Computed values

We ran r2SCAN on r2SCAN+rVV10 geometries on a surface F atom (bonded to Hf, and to Ta of the adsorbate; 0.1 Å above the adsorbate-free surface's top heavy atom) beside intact adsorbed TaCl5 on fluorinated monoclinic HfO2(-111), with 18.3 F per nm² (coverage 0.76 per nm²) (remark: the surface is metastable, as it has a lower form; partly dissociated, with a bond stretched by over 18%; a bond of the surface opens) and found that its Bader charge of F (ground state) is -0.74 e and its Bader charge of F (with the core hole, counting its charge) is -0.02 e.